Simulation summary

compound; space group; system; functional; remark; result
MgLaSb₂; P4/nmm; neutral La monovacancy, 64-atom cell, μi = μi(pure element); DFT (r2SCAN); -; energy of formation 2.44 eV
Zr₄TaN₄; I4/m; (001)-oriented surface, 9.2 Å slab; HISS; doubtful: it includes the strain energy of another functional's geometry; surface energy per unit area 1.77 J/m^2
kesterite Cu2ZnGeS4; I-4; P substituting for Zn, 1 in 5; DFT (r2SCAN); -; "lattice parameter a 5.287 Å; c lattice constant 10.75 Å; average distance from the impurity site to the 4 nearest atoms 2.520 Å; relative variation of the volume per atom 1.365 %"
HfZn2Ga2; Cmcm; (110) surface, 7.6 Å film; r2SCAN+rVV10+SOC; -; calculated band gap Eg 0.00 eV
Mg₁₄InBi; P4/mmm; neutral interstitial Mg, 32-atom cell, μi = μi(pure element); DFT-PBEsol; -; energy of formation 1.91 eV
MgZnS₂; Pna2₁; Se dopant on a S site (site 2 of 2), 1 of 16 replaced; DFT-PBEsol; -; "lattice parameter a 6.773 Å; b lattice parameter 7.839 Å; c lattice constant 6.348 Å; average distance from the impurity site to the 4 nearest atoms 2.491 Å; relative variation of the volume per atom 0.941 %"
AlBN₂; R3m; (112̄0)-oriented surface, 8.5 Å slab; SCAN+rVV10; doubtful: it includes the strain energy of another functional's geometry; surface energy per unit area 1.57 J/m^2
Ba₄SnGe₃O₁₂; P1; -; SevenNet-0+D3(BJ) (machine-learned potential); -; ΔHf -2.35 eV per atom
sinoite (disilicon dinitride oxide); -; Co dopant on a Si site, 1 of 16 replaced; WC; -; "net spin magnetic moment per cell 5 μ_B; largest on-site spin moment 2.849 μ_B"
CuIn6Sb2; P-62m; (10-10) surface, 6.8 Å film; BEEF-vdW; -; work function Φ 4.33 eV
CsRbGeCl₃Br; Amm2; -; hybrid DFT (HSE06); -; "D_calc 3.250 g/cc; average nearest-neighbor distance 2.915 Å; lattice parameter a 7.478 Å; b lattice parameter 7.470 Å; c lattice constant 17.46 Å; average distance from Cs to its 9 nearest neighbors 3.675 Å"
YSc₂N₃; Pmmn; C dopant on a N site (next to 4 Sc and 2 Y), 8.33% C-doped; r2SCAN+rVV10; doubtful: the moment doesn't fit the electron count, so bands are partly filled on this k-mesh; "net spin magnetic moment per cell 0.520 μ_B; largest on-site spin moment 0.246 μ_B"